Computed values

At the HSE06 level, Br substituting for O (Br_O) in beta-Ga2O3 (C2/m) (in its lowest form at each charge) (remark: not checked against measurements) shows a lowest principal value of the elastic dipole tensor for q = +1, EF = E_VBM (positive = expansive) of 12.5 eV, a P2 (principal elastic dipole components ordered P1 ≤ P2 ≤ P3, positive = expansive), q = +1, EF = E_VBM of 14.2 eV and a largest eigenvalue of the defect force-dipole tensor at charge +1, with the Fermi level at the valence band edge (positive when the defect expands the lattice) of 20.0 eV.

According to ωB97M-V//ωB97X-D3(BJ), gaseous (CF3CO)2O (name: trifluoroacetic anhydride) has an O 2p character of the vertically ionized orbital of 76 %, a F 2p character of the vertically ionized orbital of 10 %, a C 2p character of the vertically ionized orbital of 8 %, a C 2s character of the vertically ionized orbital of 4 % and a r.m.s. radius of the orbital that loses an electron on vertical ionisation of 2.0 Å.

At the r2SCAN+rVV10 level, OH-covered am-InGaZnO4 in a rearranged geometry, with 6.9 × 10¹⁴ OH/cm² replaced by Br (1.16 nm² cell) (remark: a rebuilt layer, which a real surface needn't reach; from a provisional projection; one patch of a glass that a learned potential made) shows an initial-state average ICOHP of the back bonds to O left unbroken, for surface Ga that gains 1 added Br neighbours of -5.94 eV and a ⟨ICOHP⟩ of intact Ga–O backbonds, after modification, surface Ga with 1 added Br of -5.81 eV.

According to a collision-limit estimate on PBE0-D3(BJ), the gas-phase reaction Pt(EtCp)Me3 → Pt(EtCp)Me2 + Me (remark: not checked against measurements) has an upper-bound log10 k(p→∞) at 200 °C, with k in s⁻¹ of -4.1, an upper-bound log10 k(p→∞) at 300 °C, with k in s⁻¹ of -0.1 and an upper-bound log10 k(p→∞) at 400 °C, with k in s⁻¹ of 2.7.